DFT results

Within r²SCAN, ScAu2Zn (P4/mmm) is found to have a bandwidth of hyperbolic dispersion of 0.00 eV and an absorptive part ε2 of the interband dielectric function averaged from 800 to 2500 nm of 35. Within r²SCAN, WPd2Cu (R3m) is found to have a bandwidth of hyperbolic dispersion of 0.00 eV and an absorptive part ε2 of the interband dielectric function averaged from 800 to 2500 nm of 47. Hf2PtCu (P21/m) was studied in r²SCAN, where its bandwidth of hyperbolic dispersion equals 0.00 eV and its absorptive part ε2 of the interband dielectric function averaged from 800 to 2500 nm equals 38. SrAu3Ga5 (Cmcm) was studied in r²SCAN, where its bandwidth of hyperbolic dispersion equals 0.00 eV and its absorptive part ε2 of the interband dielectric function averaged from 800 to 2500 nm equals 54. Cu6Zn3Ga2 (C2/m) was studied in r²SCAN, where its bandwidth of hyperbolic dispersion equals 0.00 eV and its absorptive part ε2 of the interband dielectric function averaged from 800 to 2500 nm equals 57. ZrTaNb (I4mm) was studied in r²SCAN, where its bandwidth of hyperbolic dispersion equals 0.00 eV and its absorptive part ε2 of the interband dielectric function averaged from 800 to 2500 nm equals 53. YPdAuSi2 (I-4m2) was studied in r²SCAN, where its bandwidth of hyperbolic dispersion equals 0.00 eV and its absorptive part ε2 of the interband dielectric function averaged from 800 to 2500 nm equals 20. Within r²SCAN, La2Pd3Al4Si (P-4m2) is found to have a bandwidth of hyperbolic dispersion of 0.00 eV and an absorptive part ε2 of the interband dielectric function averaged from 800 to 2500 nm of 38. Within r²SCAN, SrAu2GaAl (P4/nmm) is found to have a bandwidth of hyperbolic dispersion of 0.00 eV and an absorptive part ε2 of the interband dielectric function averaged from 800 to 2500 nm of 37. Within r²SCAN, Ba3Pt4As4 (Immm) is found to have a bandwidth of hyperbolic dispersion of 0.00 eV and an absorptive part ε2 of the interband dielectric function averaged from 800 to 2500 nm of 23. Within r²SCAN, YSc2In (P4/mmm) is found to have a bandwidth of hyperbolic dispersion of 0.00 eV and an absorptive part ε2 of the interband dielectric function averaged from 800 to 2500 nm of 34. Li2Mg3Ir2Al (P-4m2) was studied in r²SCAN, where its bandwidth of hyperbolic dispersion equals 0.00 eV and its absorptive part ε2 of the interband dielectric function averaged from 800 to 2500 nm equals 33. Y4NiPd3 (Pm) was studied in r²SCAN, where its bandwidth of hyperbolic dispersion equals 0.00 eV and its absorptive part ε2 of the interband dielectric function averaged from 800 to 2500 nm equals 34. Pd3Bi2P (Cmcm) was studied in r²SCAN, where its bandwidth of hyperbolic dispersion equals 0.00 eV and its absorptive part ε2 of the interband dielectric function averaged from 800 to 2500 nm equals 45. Within r²SCAN, LaNi2Zn10 (Fmmm) is found to have a bandwidth of hyperbolic dispersion of 0.00 eV and an absorptive part ε2 of the interband dielectric function averaged from 800 to 2500 nm of 51. Within r²SCAN, ScAgAu2Zn2 (P-3m1) is found to have a bandwidth of hyperbolic dispersion of 0.00 eV and an absorptive part ε2 of the interband dielectric function averaged from 800 to 2500 nm of 42. Within r²SCAN, CoZn3 (P63/mmc) is found to have a bandwidth of hyperbolic dispersion of 0.00 eV and an absorptive part ε2 of the interband dielectric function averaged from 800 to 2500 nm of 49. BaAg2In (P63/mmc) was studied in r²SCAN, where its bandwidth of hyperbolic dispersion equals 0.00 eV and its absorptive part ε2 of the interband dielectric function averaged from 800 to 2500 nm equals 27. Within r²SCAN, SrPt2Si2 (P4/nmm) is found to have a bandwidth of hyperbolic dispersion of 0.00 eV and an absorptive part ε2 of the interband dielectric function averaged from 800 to 2500 nm of 39. Within r²SCAN, Hg (P6/mmm) is found to have a bandwidth of hyperbolic dispersion of 0.16 eV and an absorptive part ε2 of the interband dielectric function averaged from 800 to 2500 nm of 13. MgWRh2 (P4/mmm) was studied in r²SCAN, where its bandwidth of hyperbolic dispersion equals 0.00 eV and its absorptive part ε2 of the interband dielectric function averaged from 800 to 2500 nm equals 28. Within r²SCAN, Y2ScPt2In3 (Amm2) is found to have a bandwidth of hyperbolic dispersion of 0.00 eV and an absorptive part ε2 of the interband dielectric function averaged from 800 to 2500 nm of 38. Sr3Au4Ga2 (C2/m) was studied in r²SCAN, where its bandwidth of hyperbolic dispersion equals 0.00 eV and its absorptive part ε2 of the interband dielectric function averaged from 800 to 2500 nm equals 39. MgGa3Sn (Pmmn) was studied in r²SCAN, where its bandwidth of hyperbolic dispersion equals 0.00 eV and its absorptive part ε2 of the interband dielectric function averaged from 800 to 2500 nm equals 82. Y2Cu6Al (P-3m1) was studied in r²SCAN, where its bandwidth of hyperbolic dispersion equals 0.00 eV and its absorptive part ε2 of the interband dielectric function averaged from 800 to 2500 nm equals 54. Mg9GaSn2 (P4/mmm) was studied in r²SCAN, where its bandwidth of hyperbolic dispersion equals 0.00 eV and its absorptive part ε2 of the interband dielectric function averaged from 800 to 2500 nm equals 29. Mg3CuGa2 (Ibam) was studied in r²SCAN, where its bandwidth of hyperbolic dispersion equals 0.00 eV and its absorptive part ε2 of the interband dielectric function averaged from 800 to 2500 nm equals 34. CaScMg2Pd4 (R-3m) was studied in r²SCAN, where its bandwidth of hyperbolic dispersion equals 0.00 eV and its absorptive part ε2 of the interband dielectric function averaged from 800 to 2500 nm equals 25. Mg5NiZn4 (P4/mmm) was studied in r²SCAN, where its bandwidth of hyperbolic dispersion equals 0.00 eV and its absorptive part ε2 of the interband dielectric function averaged from 800 to 2500 nm equals 68. La3Mg7Pt4 (C2/m) was studied in r²SCAN, where its bandwidth of hyperbolic dispersion equals 0.00 eV and its absorptive part ε2 of the interband dielectric function averaged from 800 to 2500 nm equals 42. Ti3Nb13 (Amm2) was studied in r²SCAN, where its bandwidth of hyperbolic dispersion equals 0.00 eV and its absorptive part ε2 of the interband dielectric function averaged from 800 to 2500 nm equals 40. Within r²SCAN, Sc3MgPt2 (P4/mmm) is found to have a bandwidth of hyperbolic dispersion of 0.00 eV and an absorptive part ε2 of the interband dielectric function averaged from 800 to 2500 nm of 26.